At the HSE06 on r2SCAN geometries level, an O atom (bonded to 3 Ga; 3.82 Å from the defect) at an O vacancy holding one H (charge +1; as H on metal; the missing O was bonded to 2 Ga and 1 Zn; nearest metals Ga at 1.8 Å, Ga at 2.2 Å, Zn at 2.4 Å, Ga at 2.9 Å and Ga at 3.1 Å) in a-Ga-Zn-O (cation ratio Ga:Zn = 5:1) (remark: such values missed their lab check; a learned potential made the glass) shows a quadrupole coupling C_Q of ¹⁷O of 4.52 MHz.
According to HSE06 on r2SCAN geometries, an O atom (bonded to 4 Zn; 3.74 Å from the defect) at an O vacancy with one H 2.1 Å away (charge -1; as H on metal; the missing O was bonded to 2 In and 2 Zn; the metals nearest to the vacant site are Zn at 1.7 Å, In at 2.0 Å, Zn at 2.3 Å, In at 2.6 Å and Zn at 2.6 Å) in a-In-Zn-O (cation ratio In:Zn = 1:3) (remark: such values missed their lab check; a learned potential made the glass; it may ionize in a larger cell; metals trap two of the electrons, and in HSE06 such forms are almost never as stable as charge +1) has a quadrupole coupling C_Q of ¹⁷O of 3.24 MHz.
At the r²SCAN level, an O atom (bonded to 3 Ga; 3.68 Å from the defect) at interstitial H (charge +1; as a hydroxyl; nearest metals Ga at 2.4 Å, Zn at 2.7 Å, Ga at 2.8 Å, Zn at 2.8 Å and Ga at 3.4 Å) in a-Ga-Zn-O (cation ratio Ga:Zn = 1:1) (remark: such values missed their lab check; a learned potential made the glass) shows a quadrupole coupling C_Q of ¹⁷O of 5.32 MHz and a field-gradient asymmetry η of 0.51.
According to r²SCAN, an O atom (bonded to 2 Ga; to 1 In and 2 Ga without the defect; 3.74 Å from the defect) at interstitial H (charge -1; as a hydroxyl; nearest metals Ga at 2.4 Å, Ga at 2.5 Å, In at 2.5 Å, Ga at 3.3 Å and Ga at 3.5 Å) in amorphous InGaZnO_x (In/Ga/Zn molar ratio 1/4/1) (remark: such values missed their lab check; a learned potential made the glass; the structure isn't a minimum in HSE06; metals trap two of the electrons, and in HSE06 such forms are almost never as stable as charge +1; includes a lasting rearrangement of the glass; the sign means little, as η is near 1) has a quadrupole coupling C_Q of ¹⁷O of 4.80 MHz and a field-gradient asymmetry η of 0.98.
At the LAK on r2SCAN geometries level, an O atom (neighbours In at 2.12 Å (which has 4 O), In at 2.13 Å (4 O), In at 2.28 Å (6 O), In at 2.40 Å (6 O); 2.31 Å from the defect) at an O vacancy (charge +2; the missing O was bonded to 2 In and 2 Zn; nearest metals Zn at 2.1 Å, In at 2.2 Å, In at 2.4 Å, Zn at 3.1 Å and In at 3.8 Å) in amorphous In-Ga-Zn oxide (In:Ga:Zn = 3:1:1) (remark: such values missed their lab check; a learned potential made the glass) shows a quadrupole coupling C_Q of ¹⁷O of 2.47 MHz and a field-gradient asymmetry η of 0.42.
At the LAK on r2SCAN geometries level, an O atom (bonded to 2 In and 2 Zn at 1.97 to 2.31 Å) in amorphous InGaZnO_x (In/Ga/Zn molar ratio 4/1/1) (melt-quench model no. 5, without defects) (remark: such values missed their lab check; a learned potential made the glass) shows a quadrupole coupling C_Q of ¹⁷O of -2.76 MHz.
At the r2SCAN with semicore states level, an O atom (bonded to 1 In and 3 Zn at 1.84 to 2.16 Å) in a-In-Zn-O (cation ratio In:Zn = 1:5) (melt-quench model no. 3, without defects) (remark: such values missed their lab check; a learned potential made the glass) shows a quadrupole coupling C_Q of ¹⁷O of 1.29 MHz.
According to r²SCAN, an O atom (bonded to 3 Ga; 3.34 Å from the defect) at an O vacancy (charge 0; the missing O was bonded to 1 In and 2 Ga; nearest metals In at 1.3 Å, Ga at 1.6 Å, In at 3.5 Å, Ga at 3.5 Å and Ga at 3.5 Å) in a-In-Ga-O (cation ratio In:Ga = 1:1) (remark: such values missed their lab check; a learned potential made the glass; includes a lasting rearrangement of the glass) has a quadrupole coupling C_Q of ¹⁷O of 5.03 MHz and a field-gradient asymmetry η of 0.48.
According to HSE06 on r2SCAN geometries, an O atom (bonded to 1 In and 2 Ga; to 1 In and 3 Ga without the defect; 2.94 Å from the defect) at an O vacancy holding one H (charge +1; as H on metal; the missing O was bonded to 1 In, 1 Ga and 1 Zn; nearest metals In at 1.7 Å, Zn at 2.1 Å, Ga at 2.4 Å, In at 3.2 Å and In at 3.4 Å) in amorphous InGaZnO_x (In/Ga/Zn molar ratio 2/3/1) (remark: such values missed their lab check; a learned potential made the glass; includes a lasting rearrangement of the glass) has a quadrupole coupling C_Q of ¹⁷O of 5.68 MHz.
According to HSE06 on r2SCAN geometries, an O atom (bonded to 2 In and 2 Ga; 3.66 Å from the defect) at an O vacancy (charge +2; the missing O was bonded to 1 In, 1 Ga and 1 Zn; nearest metals In at 2.1 Å, Ga at 2.4 Å, Zn at 2.7 Å, Ga at 3.6 Å and Ga at 3.7 Å) in amorphous InGaZnO4 (cooled at 3 K/ps) (remark: such values missed their lab check; a learned potential made the glass; includes a lasting rearrangement of the glass) has a quadrupole coupling C_Q of ¹⁷O of 4.01 MHz.
At the LAK on r2SCAN geometries level, an O atom (bonded to 3 Ga; 3.05 Å from the defect) at an O vacancy (charge +2; the missing O was bonded to 3 Ga; nearest metals Ga at 2.4 Å, Ga at 2.5 Å, Ga at 2.7 Å, Ga at 3.1 Å and Ga at 3.7 Å) in am-Ga2O3 (remark: such values missed their lab check; a learned potential made the glass; includes a lasting rearrangement of the glass) shows a quadrupole coupling C_Q of ¹⁷O of 5.49 MHz.
According to LAK on r2SCAN geometries, an O atom (bonded to 1 In and 3 Zn; 2.93 Å from the defect) at an O vacancy (charge +2; the missing O was bonded to 4 Zn; nearest metals Zn at 1.9 Å, Zn at 2.2 Å, Zn at 2.4 Å, Zn at 2.7 Å and Zn at 2.9 Å) in amorphous InGaZnO_x (In/Ga/Zn molar ratio 1/1/2) (remark: such values missed their lab check; a learned potential made the glass) has a quadrupole coupling C_Q of ¹⁷O of 1.86 MHz.
At the r²SCAN level, an O atom (bonded to 2 In and 2 Zn; 3.85 Å from the defect) at interstitial H (charge -1; as H on metal; nearest metals Zn at 1.6 Å, Zn at 1.9 Å, Zn at 2.7 Å, Ga at 2.9 Å and Zn at 3.3 Å) in amorphous In-Ga-Zn oxide (In:Ga:Zn = 1:3:6) (remark: such values missed their lab check; a learned potential made the glass; usually not the lowest form at this charge; includes a lasting rearrangement of the glass; the sign means little, as η is near 1) shows a quadrupole coupling C_Q of ¹⁷O of 1.84 MHz and a field-gradient asymmetry η of 0.99.
According to LAK on r2SCAN geometries, an O atom (bonded to 1 In and 2 Ga; 3.76 Å from the defect) at interstitial H (charge +1; as a hydroxyl; nearest metals Ga at 2.4 Å, Zn at 2.6 Å, Ga at 2.7 Å, Ga at 2.9 Å and Zn at 3.0 Å) in amorphous InGaZnO_x (In/Ga/Zn molar ratio 1/3/2) (remark: such values missed their lab check; a learned potential made the glass) has a quadrupole coupling C_Q of ¹⁷O of 5.29 MHz.
According to HSE06 on r2SCAN geometries, an O atom (bonded to 4 Zn; 2.99 Å from the defect) at an O vacancy holding one H (charge -1; as H on metal; the missing O was bonded to 4 Zn; nearest metals Zn at 1.9 Å, Zn at 2.0 Å, Zn at 2.1 Å, Zn at 2.2 Å and Zn at 3.4 Å) in amorphous Ga-Zn oxide (Ga:Zn = 1:5) (remark: such values missed their lab check; a learned potential made the glass; it may ionize in a larger cell; metals trap two of the electrons, and in HSE06 such forms are almost never as stable as charge +1) has a quadrupole coupling C_Q of ¹⁷O of 2.11 MHz.
According to LAK on r2SCAN geometries, an O atom (bonded to 4 In at 2.14 to 2.43 Å) in amorphous InGaZnO_x (In/Ga/Zn molar ratio 10/1/1) (melt-quench model no. 5, without defects) (remark: such values missed their lab check; a learned potential made the glass) has a quadrupole coupling C_Q of ¹⁷O of -1.97 MHz.
According to r²SCAN, an O atom (bonded to 3 In and 1 Ga; 3.98 Å from the defect) at interstitial H (charge -1; as a hydroxyl; nearest metals Ga at 2.4 Å, In at 2.5 Å, In at 2.7 Å, In at 2.9 Å and In at 3.0 Å) in a-In-Ga-O (cation ratio In:Ga = 2:1) (remark: such values missed their lab check; a learned potential made the glass; the structure isn't a minimum in HSE06; it may ionize in a larger cell; metals trap two of the electrons, and in HSE06 such forms are almost never as stable as charge +1) has a quadrupole coupling C_Q of ¹⁷O of -2.45 MHz and a field-gradient asymmetry η of 0.55.
At the r²SCAN level, an O atom (bonded to 4 Zn; 2.44 Å from the defect) at interstitial H (charge -1; as H on metal; nearest metals Zn at 1.6 Å, Zn at 1.7 Å, Zn at 2.8 Å, Zn at 2.8 Å and Ga at 3.0 Å) in amorphous InGaZnO_x (In/Ga/Zn molar ratio 2/1/3) (remark: such values missed their lab check; a learned potential made the glass; usually not the lowest form at this charge) shows a quadrupole coupling C_Q of ¹⁷O of -2.66 MHz and a field-gradient asymmetry η of 0.59.
At the HSE06 on r2SCAN geometries level, an O atom (bonded to 2 In and 1 Zn; to 3 In and 1 Zn without the defect; 2.76 Å from the defect) at an O vacancy with one H 3.2 Å away (charge -1; as H on metal; the missing O was bonded to 1 In, 1 Ga and 1 Zn; the metals nearest to the vacant site are In at 1.7 Å, In at 2.0 Å, In at 2.3 Å, Zn at 2.3 Å and Zn at 3.7 Å) in amorphous InGaZnO_x (In/Ga/Zn molar ratio 5/1/6) (remark: such values missed their lab check; a learned potential made the glass; the structure isn't a minimum in HSE06; metals trap two of the electrons, and in HSE06 such forms are almost never as stable as charge +1) shows a quadrupole coupling C_Q of ¹⁷O of 4.69 MHz.
According to HSE06 on r2SCAN geometries, an O atom (bonded to 4 In; 3.55 Å from the defect) at interstitial H (charge +1; as a hydroxyl; nearest metals In at 2.6 Å, In at 2.7 Å, In at 2.7 Å, In at 2.8 Å and In at 2.8 Å) in a-In-Zn-O (cation ratio In:Zn = 5:1) (remark: such values missed their lab check; a learned potential made the glass) has a quadrupole coupling C_Q of ¹⁷O of 1.54 MHz.
At the r²SCAN level, an O atom (bonded to 2 In and 2 Ga; 2.39 Å from the defect) at interstitial H (charge -1; as H on metal; nearest metals In at 1.8 Å, In at 1.9 Å, Zn at 3.0 Å, In at 3.2 Å and Ga at 3.2 Å) in amorphous InGaZnO_x (In/Ga/Zn molar ratio 3/2/1) (remark: such values missed their lab check; a learned potential made the glass; usually not the lowest form at this charge; includes a lasting rearrangement of the glass) shows a quadrupole coupling C_Q of ¹⁷O of -2.51 MHz and a field-gradient asymmetry η of 0.88.
At the r2SCAN with semicore states level, an O atom (bonded to 2 In and 1 Ga at 1.82 to 2.12 Å) in amorphous In-Ga oxide (In:Ga = 1:2) (defect-free, quenched sample 4) (remark: such values missed their lab check; a learned potential made the glass) shows a quadrupole coupling C_Q of ¹⁷O of 5.00 MHz.
According to HSE06 on r2SCAN geometries, an O atom (bonded to 2 In and 2 Ga; 3.28 Å from the defect) at interstitial H (charge +1; as a hydroxyl; nearest metals Ga at 2.2 Å, Ga at 2.5 Å, In at 2.6 Å, Ga at 2.8 Å and Ga at 3.0 Å) in a-In-Ga-O (cation ratio In:Ga = 1:5) (remark: such values missed their lab check; a learned potential made the glass) has a quadrupole coupling C_Q of ¹⁷O of -2.55 MHz.
At the HSE06 on r2SCAN geometries level, an O atom (bonded to 3 In and 1 Zn; 3.14 Å from the defect) at an O vacancy with one H 2.7 Å away (charge -1; as H on metal; the missing O was bonded to 3 In and 1 Zn; the metals nearest to the vacant site are In at 1.5 Å, In at 2.1 Å, Zn at 2.2 Å, In at 2.4 Å and In at 3.7 Å) in a-In-Zn-O (cation ratio In:Zn = 2:1) (remark: such values missed their lab check; a learned potential made the glass; it may ionize in a larger cell; metals trap two of the electrons, and in HSE06 such forms are almost never as stable as charge +1; the sign means little, as η is near 1) shows a quadrupole coupling C_Q of ¹⁷O of -2.46 MHz.